Simulation summary

Calculations on the etch step PF3(g) → F (on 1 Al) + PF2 (on 1 Al and 1 O) (PF3 breaking its P-F bond) on clean alpha-Al₂O₃ (0001) (simulation cell of 1.37 nm²) with HSE06-D3(BJ)//r2SCAN+rVV10 (remark: not checked against measurements) yield an activation barrier (from the adsorbed state) of 0.42 eV, a transition-state energy (relative to the separated reactants) of -0.36 eV and a reverse barrier of 1.56 eV. With r²SCAN, we obtain for substitutional N at the O site in amorphous InGaZnO₄ quenched at 270 K/ps (on a fourfold O site with Ga (1.90, 2.04 Å) and In (2.12, 2.30 Å) neighbors in the pristine host, Fermi energy at the conduction band edge, with respect to ½N₂ and ½O₂) (remark: a learned potential made the glass; not checked against measurements, and a related check on crystals missed; a single hole may be bound too weakly; one site in one model) a formation energy (charge 0) of 4.91 eV. Calculations on thermal Ru ALD (substrate: Ru(0001), pulse order: Ru(DMBD)(CO)₃, O₂, NH₃) (doses: 10 Pa for 2 s then 100 Pa for 10 s then 100 Pa for 10 s, with 5 s purges, dmbd: 2,3-dimethylbutadiene) with a mean-field microkinetic model on optB88-vdW//rev-vdW-DF2 (worse than guessing on published processes) (remark: this model missed its lab check; the model has no sink for the precursor's carbon, so any that stays limits growth; self-limited growth) yield a net Ru growth per cycle (300 °C) of 3.4 atoms/nm² and a net Ru growth per cycle (400 °C) of 3.7 atoms/nm². Calculations on trimethoxy(phenyl)silane adsorbed on Mo(110) (clean surface) (lateral cell area 1.12 nm², under 10 Pa of gas) with transition-state theory on optB88-vdW//r2SCAN+rVV10 (remark: not checked against measurements; crowded by its periodic images) yield a log10 of the equilibrium fractional coverage by the intact molecule, ignoring reactions (250 °C) of 0.0. Calculations on lutetium- and tantalum-codoped Hf₀.₅Zr₀.₅O₂, space group Pbcn (No. 60), cation-site fractions 3.12% Lu and 3.12% Ta (stress-free, Hf₁₅Zr₁₅LuTaO₆₄ SQS supercell, one configuration) with HSE06 on r2SCAN+rVV10 geometries (remark: not checked against measurements) yield a highest filled level relative to the polar Pca21 phase's (aligned at the anions) of -0.38 eV and a lowest empty level relative to the polar Pca21 phase's (aligned at the anions) of 0.17 eV. With transition-state theory on optB88-vdW//r2SCAN+rVV10, we obtain for tetrakis(dimethylamido)hafnium adsorbed on a full inhibitor layer of 1,3-dimethylimidazol-2-ylidene (bound by IMe + H* → C5H9N2*; 0.7 per nm²) on amorphous SiO₂ surface bearing 4.1 OH groups per nm² (lateral cell area 1.45 nm², under 10 Pa of gas) (remark: not checked against measurements; one patch of a glass that a learned potential made; the slab has a lower form; with estimated vibrations) a log10 of the equilibrium fractional coverage by the intact molecule, ignoring reactions (250 °C) of -5.1. With r2SCAN+rVV10, we obtain for methylsilane adsorbed on amorphous HfO2 with 6.7 OH per nm² (1.19 nm² cell) (remark: not checked against measurements; one patch of a glass that a learned potential made) a molecular adsorption energy (negative if bound) of -0.59 eV. With HSE06 at r2SCAN's lattice, we obtain for the indium–oxygen complex (In_{Si}–Oᵢ) in Si (charge state +1, Cs symmetry) (remark: the structure may be metastable in r2SCAN) a mean distance from O to 2 Si neighbours (for the defect's O, 64-site cell, one k-point) of 1.655 Å. Calculations on a single WS₂ layer in the AcA position atop an AbA CaC-stacked MoS₂ homobilayer (bottom-up stacking notation, uppercase anions, strained into a commensurate 1×1 cell) with LDA (remark: not checked against measurements) yield a valence band maximum relative to the vacuum above of -5.420 eV and a conduction band minimum relative to the vacuum above of -4.438 eV. Calculations on an ordered monolayer of the phosphonic acid C12H11O3P (R-PO(OH)2 → RPO3H* + H*, R = biphenyl-4-yl, H* on a surface anion) on TiO₂(101) (anatase, clean surface) (surface density 5.17 molecules per nm², 2 in each cell) with rev-vdW-DF2 (remark: this kind of calculation missed its lab check; such changes were mostly too negative; not every molecule is bonded to the surface; protons moved, so the layer isn't quite the equation's product) yield a change in work function on coating (the step in the vacuum level, with no band bending) of -1.77 eV. With optB88-vdW//rev-vdW-DF2, we obtain for SiI₃N(C(CH₃)(NCH(CH₃)₂))(CH(CH₃)₂)* → SiI₂N(C(CH₃)(NCH(CH₃)₂))(CH(CH₃)₂)* + I* on the Ni-terminated δ-Ni₂Si(100) surface (axes b < a < c) (remark: the same calculation in rev-vdW-DF2 missed its lab check; further bonds break past the saddle) an energy of the transition state relative to the gas-phase reactant of -1.99 eV. With r2SCAN+rVV10, we obtain for a slab model of the tetragonal ZrO₂ (100) surface (P42/nmc, free-standing, 8 cation layers) (indices based on a 3.6 × 3.6 × 5.2 Å unit cell, F substituted for 3 O per 37 Å² on each face, 2 F per O removed) (remark: the same calculation in HSE06 missed its lab check; it may have no barrier to the lower form; only metastable; the k-mesh can miss a band edge) an ionisation energy (from the bulk band edge, face with the higher vacuum level) of 9.96 eV and an ionisation energy (from the bulk band edge, face with the lower vacuum level) of 9.84 eV.